First-principles data

Formula, Case, Functional, Remark, Result
amorphous SiO2 with 4.1 Si-CH3 per nm², "(dimethylamino)trimethylsilane adsorbed, 1.45 nm² cell", transition-state theory on rev-vdW-DF2//r2SCAN+rVV10, not checked against measurements; one patch of a glass that a learned potential made; the slab may have a lower form, Arrhenius activation energy of molecular desorption (250 °C) 0.47 eV; log10 of the rate constant of molecular desorption in s⁻¹ (150 °C) 11.6; log10 of the rate constant of molecular desorption in s⁻¹ (250 °C) 12.7
amorphous Si3N4 with 4.3 NH2 and 4.3 NH per nm², "tricarbonyl(trimethylenemethane)ruthenium adsorbed on a full inhibitor layer of butylamine (bound by BuNH2 → C4H11N*; 1.7 per nm²), less one molecule per cell,, 1.16 nm² cell", transition-state theory on rev-vdW-DF2//r2SCAN+rVV10, not checked against measurements; one patch of a glass that a learned potential made; the slab has a lower form; with estimated vibrations, Arrhenius activation energy of molecular desorption (250 °C) 0.52 eV; log10 of the rate constant of molecular desorption in s⁻¹ (150 °C) 11.4; log10 of the rate constant of molecular desorption in s⁻¹ (250 °C) 12.6
bare W(110), "HfCl4 adsorbed on a full inhibitor layer of N,N-dimethylaniline (bound by PhNMe2 → C8H10N* + ½ H2; 2.0 per nm²), 1.48 nm² cell", transition-state theory on optB88-vdW//r2SCAN+rVV10, not checked against measurements; with estimated vibrations, Arrhenius activation energy of molecular desorption (250 °C) 0.92 eV; log10 of the rate constant of molecular desorption in s⁻¹ (150 °C) 7.3; log10 of the rate constant of molecular desorption in s⁻¹ (250 °C) 9.4; log10 of the rate constant of molecular desorption in s⁻¹ (350 °C) 10.9